At the DFT (r2SCAN) level, the Ba-Rh-Pd compound Ba2RhPd (space group No. 11) shows an unscreened plasma energy of the conduction electrons of 2.95 eV, a smallest principal value of unscreened ħω_p of 1.90 eV, a lowest plasmon energy of 7.13 eV, a fraction of incident sunlight absorbed by an opaque specimen of 55 %, a luminous transmittance of a 10 nm thick film of 32 % and a width of the hyperbolic frequency range of 0.09 eV. According to DFT (r2SCAN), the 197Au Mössbauer effect in Ra-Au compound Ra4Au (space group No. 221) has a nuclear quadrupole splitting of Au of 0.00 mm/s. At the r2SCAN+rVV10 level, rubidium lead bromide (Rb6PbBr8) (space group No. 148) shows an electron occupation of the 4p subshell per rubidium atom of 6.0, a Rb 4p-band center vs. VBM (occupied states) of -9.30 eV, an electron occupation of the 6s subshell per lead atom of 2.0, a Pb 6s-band center vs. VBM (occupied states) of -6.11 eV, an electron occupation of the 6p subshell per lead atom of 1.4 and an electron occupation of the 4p subshell per bromine atom of 5.7. According to DFT (r2SCAN), CrMn3Co4 (space group I4/mmm) has a CIELAB lightness L* of 80, a CIELAB a* of 6, a color parameter b* of 4 and a chroma C* of 7.